Computed values

Crystal, Symmetry, System, Method, Remark, Result
IrAgCdSn, P2_1, (100) in-plane biaxial strain of -1.6%, PET-OMAD-S (machine-learned potential), -, E_strain 5.362 meV per atom; half-trace of the in-plane stress tensor (compression negative) -3.034 GPa
Ba2Zr2Ti3O12, R-3, +4.5% uniaxial deformation along [11-20], rigid-ion Morse (force field), -, E_strain 5.551 meV per atom; uniaxial stress (tension positive) 1.502 GPa
GeSi3O8, Immm, -4.5% uniaxial deformation along [010], rigid-ion Morse (force field), -, E_strain 22.28 meV per atom; uniaxial stress (tension positive) -19.31 GPa
PbSnSTe, R3m, (0001) in-plane biaxial strain of +1.2%, PET-OMat-S (machine-learned potential), -, E_strain 1.431 meV per atom; half-trace of the in-plane stress tensor (compression negative) 0.675 GPa
GaAl3O6, R-3, +2% uniaxial deformation along [11-20], PET-OMAD-S (machine-learned potential), -, E_strain 3.883 meV per atom; uniaxial stress (tension positive) 7.042 GPa
SrCaTi2O6, Cmcm, (010) in-plane biaxial strain of -2.25%, rigid-ion Morse (force field), -, E_strain 9.355 meV per atom; half-trace of the in-plane stress tensor (compression negative) -5.735 GPa
Al5PAs2Sb2, Cm, +2.4% uniaxial deformation along [001], PBE, -, E_strain 4.942 meV per atom; uniaxial stress (tension positive) 2.604 GPa
PtCoNi2Si4, Pm, +1.6% uniaxial deformation along [010], PET-OMAD-S (machine-learned potential), -, E_strain 0.740 meV per atom; uniaxial stress (tension positive) 1.241 GPa
Pb10S9Se, C2/m, "+4.5% strain along [001], no Poisson relaxation", PET-OMAD-S (machine-learned potential), -, E_strain 12.68 meV per atom; uniaxial stress (tension positive) 3.047 GPa
Be, P63/mmc, -0.8% biaxial strain in the (0001) plane, PET-MAD-S 1.6 (machine-learned potential), -, E_strain 1.047 meV per atom; half-trace of the in-plane stress tensor (compression negative) -2.648 GPa
GeSi5N8, I-4, (110) in-plane biaxial strain of -1%, SevenNet-l3i5+D3(BJ) (machine-learned potential), -, E_strain 3.291 meV per atom; half-trace of the in-plane stress tensor (compression negative) -5.450 GPa
O3-NaScO2, -, (0001) in-plane biaxial strain of +1.5%, PBE, -, E_strain 4.931 meV per atom; half-trace of the in-plane stress tensor (compression negative) 4.468 GPa
Ge3Si3N8, Cc, under +4.5% shear between [010] and [001], PET-MAD-S 1.6 (machine-learned potential), -, E_strain 7.718 meV per atom; τ 4.838 GPa
InAl3N4, P3m1, (0001) in-plane biaxial strain of +2%, PET-MAD-S 1.6 (machine-learned potential), -, E_strain 10.73 meV per atom; half-trace of the in-plane stress tensor (compression negative) 7.148 GPa
ZrTiS4, P-3m1, (0001) in-plane biaxial strain of -2.4%, MACE-MPA-0+D3(BJ) (machine-learned potential), -, E_strain 13.70 meV per atom; half-trace of the in-plane stress tensor (compression negative) -4.637 GPa
3R-CuRhO2, -, (0001) in-plane biaxial strain of +1.2%, PBE, -, E_strain 1.948 meV per atom; half-trace of the in-plane stress tensor (compression negative) 2.378 GPa
In3GaN4, P3m1, +0.8% uniaxial deformation along [0001], GFN1-xTB (tight binding), -, E_strain 0.381 meV per atom; uniaxial stress (tension positive) 0.948 GPa
Pb4As, I4/mmm, under +4.5% shear between [100] and [001], SevenNet-0 (machine-learned potential), -, E_strain 1.324 meV per atom; τ 0.312 GPa
MnRh6Co, P-6m2, -2.4% uniaxial deformation along [1-100], MACE-MPA-0 (machine-learned potential), -, E_strain 8.299 meV per atom; uniaxial stress (tension positive) -8.253 GPa
TiSn3S7Te, R3m, "under biaxial strain of +1.5% in the (0001) plane, other dimensions fixed", PBE, -, E_strain 2.437 meV per atom; half-trace of the in-plane stress tensor (compression negative) 1.107 GPa
HfTiSe2Te2, -, "2D sheet, under an in-plane biaxial strain of +1%", PET-MAD-S 1.6 (machine-learned potential), -, E_strain 1.790 meV per atom; average in-plane stress (tensile positive) 0.678 N/m
ZnTe, F-43m, +0.5% biaxial strain in the (001) plane, r²SCAN+D3(BJ), -, E_strain 0.188 meV per atom; half-trace of the in-plane stress tensor (compression negative) 0.353 GPa
InAlN2, P3m1, (10-10) in-plane biaxial strain of -2%, LDA, -, E_strain 10.28 meV per atom; half-trace of the in-plane stress tensor (compression negative) -6.607 GPa
MnCoNi2, Pmm2, -3% biaxial strain in the (001) plane, PBEsol, doubtful, E_strain 18.52 meV per atom